Simulation summary

[CHGNet 0.3.0 (machine-learned potential)] aluminium arsenide, [001] axis strained uniaxially by +1.2%: energy relative to the unstrained structure = 0.166 meV per atom, uniaxial stress σ (positive in tension) = 0.144 GPa